An O atom (bonded to 1 In, 1 Ga and 1 Zn; 3.81 Å from the defect) at an O vacancy (charge +2; the missing O was bonded to 2 In, 1 Ga and 1 Zn; nearest metals In at 2.3 Å, Zn at 2.5 Å, In at 3.0 Å, Ga at 3.3 Å and Ga at 3.4 Å) in a-InGaZnO4 obtained at a quenching rate of 270 K ps⁻¹ was studied in r2SCAN meta-GGA (remark: such values missed their lab check; a learned potential made the glass; includes a lasting rearrangement of the glass), where its ¹⁷O quadrupolar coupling constant C_Q equals 3.47 MHz and its quadrupole asymmetry parameter η equals 0.41.
The reaction Si-O + HF → Si-F + H-O of one molecule with one Si-O bond in regular-density glassy SiO2 (structure created by bond switching) (at one 1.63 Å bond picked as typical, with the attacked Si bonded to 4 O, and the leaving O to 2 Si at an angle of 130° to the bond) was studied in r2SCAN+rVV10 (remark: barely checked against measurements; the glass is a bond-switching model; probably about 0.2 eV too low, to judge by coupled cluster on molecules), where its barrier height ΔE‡ relative to the infinitely separated molecule and glass equals 1.01 eV and its Ea (from the molecule's lowest state next to the bond) equals 1.53 eV.
Within PBE0-D3(BJ)/SMD//B3LYP-D4, the Sn-N bond-breaking reaction in wet etching of an oxidized tin nitride surface (modeled as the cluster Sn(OH)3-NHSn(OH)3) by aqueous HF2⁻ (3 further explicit waters, etchant at 1 mol/L, a path on which the metal first binds the new group) (remark: this method missed its lab check; the metal has fewer neighbors than in many solids, so may react far more easily than its film; the metal may hold too few waters; ωB97M-V's barriers on metals are below measured ones; forms with a further bridge, which can be much lower, were left out) is found to have an effective activation Gibbs energy at 25 °C (maximum rise above the lowest preceding minimum, reactants included) of 58.0 kJ/mol and a log10 k (Eyring, per bond, k in s⁻¹, 25 °C, 1 M etchant) of 2.6.
Within HSE06-D3//r2SCAN+rVV10, B2H6 adsorbed on silicon (100)-(2×1) with one NH2 and one H on every dimer, the NH2 groups lined up on the same side of the row (coverage 0.85 per nm², intact) (remark: not checked against measurements) is found to have an adsorption energy (negative if bound) of -0.27 eV.
The reaction O-H* + APTES → O-Si(OEt)2(C3H8N)* + EtOH (APTES = (3-aminopropyl)triethoxysilane) on amorphous HfO2 with 6.7 OH/nm² (1.19 nm² cell, gas at 10 Pa) was studied in transition-state theory on rev-vdW-DF2//r2SCAN+rVV10 (remark: this method missed its lab check on sticking probabilities; one patch of a glass that a learned potential made; with estimated vibrations), where its log10 of the net rate per site in s⁻¹ at 150 °C, ignoring competing reactions equals 1.1, its log10 of the net rate per site in s⁻¹ at 250 °C, ignoring competing reactions equals 2.0, its log10 of the net rate per site in s⁻¹ at 350 °C, ignoring competing reactions equals 0.8 and its log10 of the net rate per site in s⁻¹ at 450 °C, ignoring competing reactions equals 0.0.
Within PBEsol + Landauer transport, the fluorine-containing Σ = 13 (431)[-111] symmetrical tilt boundary in body-centred cubic Mo (interstitial, 0.99 solute atoms per nm²) (remark: the same calculation in r2SCAN missed its lab check on pure metals' clean boundaries; may not be converged) is found to have an increase in resistance-area product over the clean boundary of 0.066 fΩ m², a resistance-area product of 0.836 fΩ m², a mean electron reflection probability of 50.7 % and a ballistic Landauer conductance per unit area of 0.6058 ×10¹⁵ S/m².
Within transition-state theory on optB88-vdW//r2SCAN+rVV10, the reaction Ru(EtCp)2 → C14H17Ru* + H* (by C-H scission; Ru(EtCp)2 = bis(ethylcyclopentadienyl)ruthenium) at a full inhibitor layer of pivalic acid (bound by tBuCOOH → C5H9O2* + ½ H2; 3.4 per nm²), less one molecule per cell, on bare Cu(111) (1.48 nm² cell, gas at 10 Pa) (remark: not checked against measurements; assumes that the H is carried off; the inhibitors move aside, over an unknown barrier; with estimated vibrations) is found to have a log10 of the net rate per site in s⁻¹ at 150 °C, ignoring competing reactions of -4.5, a log10 of the net rate per site in s⁻¹ at 250 °C, ignoring competing reactions of -3.8 and a log10 of the net rate per site in s⁻¹ at 350 °C, ignoring competing reactions of -3.2.
Si_i in β-Si3N4 (net spin 0 μB at charge -2 and 1 μB at charge -3) was studied in r2SCAN meta-GGA (remark: a lower electronic state was found; one vibration describes it poorly; such values missed their lab check), where its mean number of phonons emitted (Huang–Rhys factor) on relaxing in charge state -2 from the charge -3 geometry equals 33, its 1D effective phonon energy ħΩ, charge -2, -2/-3 CCD equals 38 meV, its 1D effective phonon energy ħΩ, charge -3, -2/-3 CCD equals 44 meV and its PL FWHM (0 K, hole capture, initial charge -3) equals 0.40 eV.